At the HSE06 hybrid DFT level, antiperovskite Ca3SbN shows a theoretical band gap of 1.09 eV. At the r2SCAN meta-GGA level, YFe5B2 (Immm) shows a theoretical band gap of 0.00 eV. At the HSE06 hybrid DFT level, NaPO3 (P-1) shows a theoretical band gap of 7.20 eV. According to HSE06 hybrid DFT, hexagonal Y2O2S (P-3m1) has a theoretical band gap of 4.14 eV. In the lab, it shows a band gap of 4.7 eV. According to r2SCAN meta-GGA, Ca3AsP2 (P-62m) has a theoretical band gap of 0.53 eV. At the r2SCAN+rVV10 level, BiInTe (P21/m) shows a theoretical band gap of 0.53 eV. According to HSE06 hybrid DFT, ordered Ge0.75Si0.25Te (Pm-3m) has a theoretical band gap of 0.00 eV. According to HSE06 hybrid DFT, Na2Ca(SO4)2 (C2/c) has a theoretical band gap of 7.61 eV. According to HSE06 hybrid DFT, KBaBiO4 (I4mm) has a theoretical band gap of 2.43 eV. At the HSE06 hybrid DFT level, AgP2 (P21/c) shows a theoretical band gap of 1.24 eV. According to HSE06 hybrid DFT, MgIn2SnN4 (I-42m) has a theoretical band gap of 1.31 eV. At the r2SCAN+U level, LiNiMnO4 (Imma) shows a theoretical band gap of 0.42 eV.